HSE06 on r2SCAN geometries gives a Ga atom (bonded to 4 O; 2.32 Å from the defect) at interstitial H (charge +1; as a hydroxyl; nearest metals Ga at 2.2 Å, Ga at 2.3 Å, Ga at 2.6 Å, Ga at 2.9 Å and Ga at 2.9 Å) in amorphous Ga2O3 (a-Ga2O3) (remark: such values missed their lab check; a learned potential made the glass; includes a lasting rearrangement of the glass) a ⁷¹Ga quadrupole coupling constant (C_Q) of -22.6 MHz.

DFT-r2SCAN predicts that a Ga atom (bonded to 4 O; 2.71 Å from the defect) at interstitial H (charge -1; as H on metal; nearest metals Zn at 1.5 Å, Ga at 2.5 Å, Ga at 2.7 Å, In at 2.9 Å and Ga at 3.0 Å) in amorphous InGaZnO4 generated with a cooling rate of 3 K/ps (remark: such values missed their lab check; a learned potential made the glass; usually not the lowest form at this charge; includes a lasting rearrangement of the glass) has a ⁷¹Ga quadrupole coupling constant (C_Q) of 11.1 MHz and an electric-field-gradient (EFG) asymmetry η of 0.48.